Compound & Space group & Theory & Result \\
\hline
C$_{16}$H$_{12}$N$_{4}$O$_{22}$Rb$_{2}$U & P$\bar{1}$, #2 & r²SCAN+U & main component V$_{zz}$ of the EFG tensor at Rb -6.22 ×10²¹ V/m²; asymmetry parameter of the electric field gradient at Rb 0.44; magnitude of the Rb quadrupole coupling constant 20.1 MHz; highest ν$_{NQR}$(Rb) 10.3 MHz; main component V$_{zz}$ of the EFG tensor at U 106 ×10²¹ V/m²; asymmetry parameter of the electric field gradient at U 0.21 \\
Pd$_{2}$Pt$_{4}$SiY$_{2}$ & I4/mmm, #139 & r2SCAN & main component V$_{zz}$ of the EFG tensor at Y -2.57 ×10²¹ V/m²; asymmetry parameter of the electric field gradient at Y 0.00; main component V$_{zz}$ of the EFG tensor at Pd -2.97 ×10²¹ V/m²; asymmetry parameter of the electric field gradient at Pd 0.00; magnitude of the Pd quadrupole coupling constant 47.4 MHz; highest ν$_{NQR}$(Pd) 14.2 MHz \\
C10H15CaNO9P2 & P-1 & r²SCAN+rVV10 & main component V$_{zz}$ of the EFG tensor at Ca 1.42 ×10²¹ V/m²; asymmetry parameter of the electric field gradient at Ca 0.86; magnitude of the Ca quadrupole coupling constant 1.40 MHz; highest ν$_{NQR}$(Ca) 0.276 MHz; main component V$_{zz}$ of the EFG tensor at N -1.75 ×10²¹ V/m²; asymmetry parameter of the electric field gradient at N 0.05 \\
Fe$_{2}$HfP$_{2}$ & P$\bar{3}$m1, #164 & r2SCAN & main component V$_{zz}$ of the EFG tensor at Hf -4.01 ×10²¹ V/m²; asymmetry parameter of the electric field gradient at Hf 0.48; magnitude of the Hf quadrupole coupling constant 327 MHz; highest ν$_{NQR}$(Hf) 68.4 MHz; main component V$_{zz}$ of the EFG tensor at Fe 0.95 ×10²¹ V/m²; asymmetry parameter of the electric field gradient at Fe 0.34 \\
GeNi$_{2}$Sc$_{2}$ & C2/c, #15 & r2SCAN & main component V$_{zz}$ of the EFG tensor at Sc 2.29 ×10²¹ V/m²; asymmetry parameter of the electric field gradient at Sc 0.63; magnitude of the Sc quadrupole coupling constant 12.2 MHz; highest ν$_{NQR}$(Sc) 2.50 MHz; main component V$_{zz}$ of the EFG tensor at Ni 4.55 ×10²¹ V/m²; asymmetry parameter of the electric field gradient at Ni 0.20 \\
Na2TaNbSe4 & P-6m2 & r2SCAN & main component V$_{zz}$ of the EFG tensor at Na -0.74 ×10²¹ V/m²; asymmetry parameter of the electric field gradient at Na 0.00; magnitude of the Na quadrupole coupling constant 1.87 MHz; highest ν$_{NQR}$(Na) 0.934 MHz; main component V$_{zz}$ of the EFG tensor at Ta -9.35 ×10²¹ V/m²; asymmetry parameter of the electric field gradient at Ta 0.00 \\
In$_{2}$Mg$_{3}$Zn$_{2}$ & C2/m, #12 & r2SCAN & main component V$_{zz}$ of the EFG tensor at Zn 2.68 ×10²¹ V/m²; asymmetry parameter of the electric field gradient at Zn 0.87; magnitude of the Zn quadrupole coupling constant 7.89 MHz; highest ν$_{NQR}$(Zn) 2.13 MHz; main component V$_{zz}$ of the EFG tensor at In 7.07 ×10²¹ V/m²; asymmetry parameter of the electric field gradient at In 0.03 \\
AsB$_{2}$Mo$_{5}$ & I4/mcm, #140 & r2SCAN & main component V$_{zz}$ of the EFG tensor at B 0.59 ×10²¹ V/m²; asymmetry parameter of the electric field gradient at B 0.19; magnitude of the B quadrupole coupling constant 0.576 MHz; highest ν$_{NQR}$(B) 0.290 MHz; main component V$_{zz}$ of the EFG tensor at As 7.26 ×10²¹ V/m²; asymmetry parameter of the electric field gradient at As 0.00 \\
MnFeZnGa & I-4m2 & r2SCAN & main component V$_{zz}$ of the EFG tensor at Mn 4.80 ×10²¹ V/m²; asymmetry parameter of the electric field gradient at Mn 0.00; magnitude of the Mn quadrupole coupling constant 38.3 MHz; highest ν$_{NQR}$(Mn) 11.5 MHz; main component V$_{zz}$ of the EFG tensor at Fe 1.40 ×10²¹ V/m²; asymmetry parameter of the electric field gradient at Fe 0.00 \\
PtCrSnO6 & P42nm & r2SCAN & main component V$_{zz}$ of the EFG tensor at Cr -7.48 ×10²¹ V/m²; asymmetry parameter of the electric field gradient at Cr 0.36; magnitude of the Cr quadrupole coupling constant 27.1 MHz; highest ν$_{NQR}$(Cr) 13.9 MHz; main component V$_{zz}$ of the EFG tensor at Sn 6.72 ×10²¹ V/m²; asymmetry parameter of the electric field gradient at Sn 0.46 \\
Ir$_{9}$Nb$_{2}$Rh & P4/mmm, #123 & r2SCAN & main component V$_{zz}$ of the EFG tensor at Nb -1.31 ×10²¹ V/m²; asymmetry parameter of the electric field gradient at Nb 0.00; magnitude of the Nb quadrupole coupling constant 10.1 MHz; highest ν$_{NQR}$(Nb) 1.69 MHz \\
B$_{6}$LaRh$_{12}$ & R$\bar{3}$m, #166 & r2SCAN & main component V$_{zz}$ of the EFG tensor at La -4.13 ×10²¹ V/m²; asymmetry parameter of the electric field gradient at La 0.00; magnitude of the La quadrupole coupling constant 20.6 MHz; highest ν$_{NQR}$(La) 4.40 MHz; main component V$_{zz}$ of the EFG tensor at B 0.55 ×10²¹ V/m²; asymmetry parameter of the electric field gradient at B 0.80 \\
CrGeNi$_{14}$ & P4/mmm, #123 & r2SCAN & main component V$_{zz}$ of the EFG tensor at Cr -0.38 ×10²¹ V/m²; asymmetry parameter of the electric field gradient at Cr 0.00; magnitude of the Cr quadrupole coupling constant 1.40 MHz; highest ν$_{NQR}$(Cr) 0.698 MHz; main component V$_{zz}$ of the EFG tensor at Ge 0.22 ×10²¹ V/m²; asymmetry parameter of the electric field gradient at Ge 0.00 \\
Cl$_{6}$Na$_{4}$Sr & Cmcm, #63 & r2SCAN & main component V$_{zz}$ of the EFG tensor at Sr 4.08 ×10²¹ V/m²; asymmetry parameter of the electric field gradient at Sr 0.91; magnitude of the Sr quadrupole coupling constant 30.1 MHz; highest ν$_{NQR}$(Sr) 4.66 MHz \\
ThSc4Mg3 & P4/mmm & r2SCAN & main component V$_{zz}$ of the EFG tensor at Th -24.5 ×10²¹ V/m²; asymmetry parameter of the electric field gradient at Th 0.00; magnitude of the Th quadrupole coupling constant 1846 MHz; highest ν$_{NQR}$(Th) 554 MHz \\
RbTbZnTe3 & Cmcm & r²SCAN+rVV10 & main component V$_{zz}$ of the EFG tensor at Rb 0.36 ×10²¹ V/m²; asymmetry parameter of the electric field gradient at Rb 0.71; magnitude of the Rb quadrupole coupling constant 1.15 MHz; highest ν$_{NQR}$(Rb) 0.622 MHz; main component V$_{zz}$ of the EFG tensor at Zn -2.73 ×10²¹ V/m²; asymmetry parameter of the electric field gradient at Zn 0.59 \\
NiTi$_{2}$V$_{3}$ & R$\bar{3}$m, #166 & r2SCAN & main component V$_{zz}$ of the EFG tensor at Ti -2.44 ×10²¹ V/m²; asymmetry parameter of the electric field gradient at Ti 0.00; magnitude of the Ti quadrupole coupling constant 14.6 MHz; highest ν$_{NQR}$(Ti) 3.13 MHz; main component V$_{zz}$ of the EFG tensor at V -3.46 ×10²¹ V/m²; asymmetry parameter of the electric field gradient at V 0.25 \\
CaS$_{4}$Sn$_{3}$ & Pm, #6 & r²SCAN+rVV10 & main component V$_{zz}$ of the EFG tensor at Ca -1.02 ×10²¹ V/m²; asymmetry parameter of the electric field gradient at Ca 0.26; magnitude of the Ca quadrupole coupling constant 1.01 MHz; highest ν$_{NQR}$(Ca) 0.215 MHz \\
Ba(SCN)Cl·H$_{2}$O & Pnma, #62 & r²SCAN+rVV10 & main component V$_{zz}$ of the EFG tensor at O -15.1 ×10²¹ V/m²; asymmetry parameter of the electric field gradient at O 0.74; magnitude of the O quadrupole coupling constant 9.38 MHz; highest ν$_{NQR}$(O) 2.59 MHz; main component V$_{zz}$ of the EFG tensor at N -4.43 ×10²¹ V/m²; asymmetry parameter of the electric field gradient at N 0.06 \\
IrRh$_{2}$Ta & P4/mmm, #123 & r2SCAN & main component V$_{zz}$ of the EFG tensor at Ta 3.31 ×10²¹ V/m²; asymmetry parameter of the electric field gradient at Ta 0.00; magnitude of the Ta quadrupole coupling constant 254 MHz; highest ν$_{NQR}$(Ta) 54.4 MHz; main component V$_{zz}$ of the EFG tensor at Rh -2.37 ×10²¹ V/m²; asymmetry parameter of the electric field gradient at Rh 0.74 \\
B$_{2}$Cr$_{2}$V & P4/mbm, #127 & r2SCAN & main component V$_{zz}$ of the EFG tensor at V -0.23 ×10²¹ V/m²; asymmetry parameter of the electric field gradient at V 0.00; magnitude of the V quadrupole coupling constant 0.291 MHz; highest ν$_{NQR}$(V) 0.062 MHz; main component V$_{zz}$ of the EFG tensor at Cr 0.81 ×10²¹ V/m²; asymmetry parameter of the electric field gradient at Cr 0.64 \\
GaInPdZn & I4mm, #107 & r2SCAN & main component V$_{zz}$ of the EFG tensor at Pd 2.40 ×10²¹ V/m²; asymmetry parameter of the electric field gradient at Pd 0.00; magnitude of the Pd quadrupole coupling constant 38.3 MHz; highest ν$_{NQR}$(Pd) 11.5 MHz; main component V$_{zz}$ of the EFG tensor at Zn -0.10 ×10²¹ V/m²; asymmetry parameter of the electric field gradient at Zn 0.09 \\
CeMoO$_{8}$Zr$_{2}$ & Cmmm, #65 & r²SCAN+U & main component V$_{zz}$ of the EFG tensor at Zr 8.63 ×10²¹ V/m²; asymmetry parameter of the electric field gradient at Zr 0.07; magnitude of the Zr quadrupole coupling constant 36.7 MHz; highest ν$_{NQR}$(Zr) 11.0 MHz; main component V$_{zz}$ of the EFG tensor at Mo -17.6 ×10²¹ V/m²; asymmetry parameter of the electric field gradient at Mo 0.07 \\
CaGa$_{2}$Pd & Cmcm, #63 & r2SCAN & main component V$_{zz}$ of the EFG tensor at Ca 2.36 ×10²¹ V/m²; asymmetry parameter of the electric field gradient at Ca 0.68; magnitude of the Ca quadrupole coupling constant 2.33 MHz; highest ν$_{NQR}$(Ca) 0.474 MHz; main component V$_{zz}$ of the EFG tensor at Pd 6.26 ×10²¹ V/m²; asymmetry parameter of the electric field gradient at Pd 0.77 \\
AgBa$_{6}$Pt$_{2}$Rh & R3, #146 & r2SCAN & main component V$_{zz}$ of the EFG tensor at Rh -1.66 ×10²¹ V/m²; asymmetry parameter of the electric field gradient at Rh 0.00; main component V$_{zz}$ of the EFG tensor at Ag -3.32 ×10²¹ V/m²; asymmetry parameter of the electric field gradient at Ag 0.00 \\
CeSe4Br6 & P-1 & r²SCAN+rVV10 & main component V$_{zz}$ of the EFG tensor at Ce -5.83 ×10²¹ V/m²; asymmetry parameter of the electric field gradient at Ce 0.49 \\
AlCr$_{4}$Hf & F$\bar{4}$3m, #216 & r2SCAN & main component V$_{zz}$ of the EFG tensor at Hf 3.45 ×10²¹ V/m²; asymmetry parameter of the electric field gradient at Hf 0.69; magnitude of the Hf quadrupole coupling constant 281 MHz; highest ν$_{NQR}$(Hf) 57.2 MHz; main component V$_{zz}$ of the EFG tensor at Cr -3.29 ×10²¹ V/m²; asymmetry parameter of the electric field gradient at Cr 0.74 \\
AgCeCl$_{6}$ & C2/m, #12 & r²SCAN+rVV10 & main component V$_{zz}$ of the EFG tensor at Ag -5.14 ×10²¹ V/m²; asymmetry parameter of the electric field gradient at Ag 0.19 \\
CaHMnO$_{5}$Si & P2$_{1}$2$_{1}$2$_{1}$, #19 & r²SCAN+U & main component V$_{zz}$ of the EFG tensor at Ca -3.18 ×10²¹ V/m²; asymmetry parameter of the electric field gradient at Ca 0.55; magnitude of the Ca quadrupole coupling constant 3.14 MHz; highest ν$_{NQR}$(Ca) 0.651 MHz; main component V$_{zz}$ of the EFG tensor at Mn 0.95 ×10²¹ V/m²; asymmetry parameter of the electric field gradient at Mn 0.96 \\
LiAcAgGe2 & I-4m2 & r2SCAN & main component V$_{zz}$ of the EFG tensor at Li -0.07 ×10²¹ V/m²; asymmetry parameter of the electric field gradient at Li 0.00; magnitude of the Li quadrupole coupling constant 0.066 MHz; highest ν$_{NQR}$(Li) 0.033 MHz; main component V$_{zz}$ of the EFG tensor at Ac 13.7 ×10²¹ V/m²; asymmetry parameter of the electric field gradient at Ac 0.00 \\
ClI$_{5}$Rb$_{6}$ & C2/m, #12 & r²SCAN+rVV10 & main component V$_{zz}$ of the EFG tensor at Cl 0.174 ×10²¹ V/m²; asymmetry parameter of the electric field gradient at Cl 0.25; magnitude of the Cl quadrupole coupling constant 0.344 MHz; highest ν$_{NQR}$(Cl) 0.174 MHz \\
Ba$_{2}$Ge$_{4}$Mn$_{5}$ & C2/m, #12 & r2SCAN & main component V$_{zz}$ of the EFG tensor at Ba -6.60 ×10²¹ V/m²; asymmetry parameter of the electric field gradient at Ba 0.50; magnitude of the Ba quadrupole coupling constant 37.7 MHz; highest ν$_{NQR}$(Ba) 19.6 MHz \\